Calculated properties

crystal & space group & system & theory & remark & result \\
\hline
ordered Cd0.25Hg0.75Te & Pmn2_1, no. 31 & -0.75% biaxial strain parallel to (001) & r²SCAN & - & E_strain 0.999 meV/atom; direction-averaged in-plane stress σ_ip (positive for tension) -0.561 GPa \\
full-Heusler VFe2Al & - & +1% biaxial strain parallel to (001) & r²SCAN & - & E_strain 3.523 meV/atom; direction-averaged in-plane stress σ_ip (positive for tension) 4.999 GPa \\
In5CN4 & I4/m & +0.75% biaxial strain in the (110) plane & GFN1-xTB (tight binding) & - & E_strain 1.277 meV/atom; direction-averaged in-plane stress σ_ip (positive for tension) 1.805 GPa \\
CrN (chromium nitride) & I4/mmm, no. 139 & -2% biaxial strain parallel to (110) & PET-OMat-S (machine-learned potential) & - & E_strain 13.04 meV/atom; direction-averaged in-plane stress σ_ip (positive for tension) -13.02 GPa \\
LaBiS (lanthanum bismuth sulfide) & P4/nmm, no. 129 & -0.8% biaxial strain parallel to (001) & PET-OMat-S (machine-learned potential) & - & E_strain 2.048 meV/atom; direction-averaged in-plane stress σ_ip (positive for tension) -1.463 GPa \\
fct CoPt & - & -2.25% biaxial strain parallel to (001) & LDA & doubtful & E_strain 19.92 meV/atom \\
Cu3CS4 & I-42m, no. 121 & uniaxial strain ε = +0.5% along [001] & GGA-PBEsol & - & E_strain 0.102 meV/atom; axial stress under uniaxial loading (tensile positive) 0.370 GPa \\
MgY2Ni9 intermetallic & R3m, no. 160 & -1.5% biaxial strain parallel to (10-10) & SevenNet-0 (machine-learned potential) & - & E_strain 4.237 meV/atom; direction-averaged in-plane stress σ_ip (positive for tension) -3.300 GPa \\
TbPtC2 & Amm2 & -1% uniaxial strain along [100] & PET-OMat-S (machine-learned potential) & - & E_strain 0.705 meV/atom; axial stress under uniaxial loading (tensile positive) -1.601 GPa \\
beta-Li3TaO4 & C2/c, no. 15 & uniaxial strain ε = -2% along [100] & MACE-MPA-0 (machine-learned potential) & - & E_strain 1.171 meV/atom; axial stress under uniaxial loading (tensile positive) -1.950 GPa \\
α-PbO & P4/nmm & -2% uniaxial strain along [110] & r²SCAN+rVV10 & - & E_strain 3.158 meV/atom; axial stress under uniaxial loading (tensile positive) -2.559 GPa \\
TiNiSi-type TiPtGe & - & +4.5% shear, axes [001] and [100] & GGA-PBEsol & - & E_strain 8.632 meV/atom; tangential stress 3.986 GPa \\
pre-perovskite PbTiO3 & I4/m, no. 87 & uniaxial [001] strain of -3.6%, laterally clamped & MACE-MPA-0 (machine-learned potential) & - & E_strain 10.43 meV/atom; axial stress under uniaxial loading (tensile positive) -6.213 GPa \\
Sr3MoO6 & C2/m & -1.5% uniaxial strain along [010] & PET-MAD-S 1.6 (machine-learned potential) & - & E_strain 1.235 meV/atom; axial stress under uniaxial loading (tensile positive) -1.796 GPa \\
SrCaAu2Ga2 & P-3m1 & -1% uniaxial strain along [0001] & r²SCAN & - & E_strain 0.424 meV/atom; axial stress under uniaxial loading (tensile positive) -0.381 GPa \\
Hf5N4 & I4/m & -3.6% biaxial strain in the (110) plane, other dimensions held & GGA-PBEsol & - & E_strain 67.96 meV/atom; direction-averaged in-plane stress σ_ip (positive for tension) -26.22 GPa \\